DFT results

Crystal	Space group	Case	Theory	IP [eV]
diamond cubic silicon(001) surface	Fd-3m	hydrogen-terminated film, 21.7 Å thick	GGA-PBEsol	4.76
AlGaO3(11-20) surface	R-3	4.9 Å thin film	HSE06@PBE	8.13
hieratite (potassium fluorosilicate)	-	(110)-oriented surface, 8.6 Å thin film	GGA-PBEsol	8.31
ordered Si0.5Ge0.5(0001) surface	P6_3/mmc	hydrogen-terminated film, 6.4 Å thick	GGA-PBEsol	4.74
MgZnO2	R3m	(11-20) surface, 8.1 Å film	GGA-PBEsol	5.54
SnCdPAs(11-20) surface	R3m	4.2 Å thin film	GGA-PBEsol	5.41
PtZrSi(110) surface	F-43m	10.7 Å thin film	SCAN	3.94
AgLiCl2(110) surface	P4/mmm	5.3 Å thin film	GGA-PBEsol	5.40